Sc8CoGa2 in C2/m
functional: DFT (r2SCAN)
maximum spin moment within an atomic sphere: 1.23 Bohr magnetons

hexagonal MnV₄S₈ in P6₃/mmc
functional: DFT (r2SCAN)
maximum spin moment within an atomic sphere: 4.11 Bohr magnetons
total energy of the lowest non-AM ordering minus that of the lowest AM ordering: -19 meV per magnetic atom

monoclinic LiMnP₂S₆ in C2/c
functional: r2SCAN+rVV10
maximum spin moment within an atomic sphere: 3.69 Bohr magnetons

Nb2MnPt3 in Cmmm
functional: DFT (r2SCAN)
maximum spin moment within an atomic sphere: 3.61 Bohr magnetons